Computed values

(110) RuTi surface [Pm3̄m], bulk cleaved between layers separated by 2.17 Å, 17.3 Å slab with Ru and Ti in each outermost layer, after relaxation in the 1×1 cell, Ru lying 0.15 Å inward of the outermost atom by r2SCAN meta-GGA => outward displacement from the ideal bulk position -0.15 Å, in-plane shift Δr∥ from the bulk lattice site 0.00 Å, Bader charge -1.37 e, d_min(Ru-Ti) 2.516 Å
tungsten (W) [Im3̄m], [010] step on the (100) surface, vicinal (901), 14.2 Å terraces, step height 1 ML, no reconstruction, W site with CN = 11 for r_cut = 3.28 Å by DFT (PBEsol) => atomic shift from the bulk-truncated position perpendicular to the vicinal plane (positive toward the vacuum) 0.02 Å, average relative bond-length change Δd/d_bulk -0.9 %, centre of gravity of the occupied d states referenced to the Fermi energy -2.55 eV
TiSi2 [Cmcm], (010) surface, C49 structure, axes a < c < b, 20.3 Å slab, relaxed in the 1×1 cell, cut between atomic planes 1.57 Å apart, with Si outermost on both sides, for the Ti atom 0.47 Å below the outermost atom by r2SCAN meta-GGA => outward displacement from the ideal bulk position -0.01 Å, in-plane shift Δr∥ from the bulk lattice site 0.00 Å, Bader charge 1.17 e, d_min(Ti-Si) 2.551 Å
CuAl2 [I4/mcm], (100) surface, C16 structure, 18.0 Å slab, relaxed in the 1×1 cell, a cut that shares one atomic plane's atoms between the two sides, with Al outermost on both sides, on one of the slab's two faces, for the outermost Al atom by r2SCAN meta-GGA => perpendicular relaxation δz with respect to the bulk site (positive outwards, minimum of 2 distinct values) -0.34 Å, outward shift from the ideal bulk position, largest of its 2 distinct values -0.32 Å, minimum of 2 distinct lateral relaxations relative to the bulk site 0.10 Å, in-plane displacement from the bulk position, larger of its 2 distinct values 0.56 Å, Bader charge (lower of 2 distinct values) 0.20 e, Bader charge (higher of 2 distinct values) 0.41 e
nickel (Ni) [Fm3̄m], [011] step on the (100) surface, stepped (7 1̄ 1) face without reconstruction, monolayer steps, 8.6 Å terrace width, mean of the 8-coordinate Ni atoms counting bonds up to 2.94 Å by DFT (PBEsol) => atomic shift from the bulk-truncated position perpendicular to the vicinal plane (positive toward the vacuum) -0.05 Å, average relative bond-length change Δd/d_bulk -1.1 %, centre of gravity of the occupied d states referenced to the Fermi energy -1.72 eV, atomic moment μat 0.73 Bohr magnetons
rhodium (Rh) [Fm3̄m], A-step kink (close-packed edge, square microfacet) on (111) terraces, for the rhodium atom coordinated by 11 atoms within 3.20 Å, (15 13 23) vicinal face without reconstruction, 12.0 Å kink spacing, 8.7 Å terrace width by DFT (PBEsol) => atomic shift from the bulk-truncated position perpendicular to the vicinal plane (positive toward the vacuum) 0.04 Å, average relative bond-length change Δd/d_bulk -0.3 %, centre of gravity of the occupied d states referenced to the Fermi energy -2.93 eV
platinum (Pt) [Fm3̄m], kink on the close-packed B-type step (triangular microfacet) on the (111) surface, unreconstructed kinked (9 11 5) surface with 8.0 Å terraces and a kink every 6.9 Å, mean over Pt sites with CN = 11 (r_cut = 3.32 Å) by DFT (PBEsol) => atomic shift from the bulk-truncated position perpendicular to the vicinal plane (positive toward the vacuum) 0.11 Å, average relative bond-length change Δd/d_bulk 0.3 %, centre of gravity of the occupied d states referenced to the Fermi energy -3.12 eV
(100) Rh₂Si surface [Pnma], Co2Si-type structure, axes b < a < c, 16.4 Å slab, relaxed in the 1×1 cell, cut between atomic planes 0.72 Å apart, with Rh outermost on both sides, on one of the slab's two faces, for the Si atom 0.74 Å below the outermost atom by r2SCAN meta-GGA => outward displacement from the ideal bulk position -0.14 Å, in-plane shift Δr∥ from the bulk lattice site 0.04 Å, Bader charge 0.92 e, d_min(Si-Rh) 2.404 Å